Calculated properties

When Li on Be's site in Cd3BeS4 in P-43m is calculated with DD-RSH-CAM, the E(+/-) - E_VBM is 0.73 eV and the E_CBM - E(+/-) is 2.56 eV.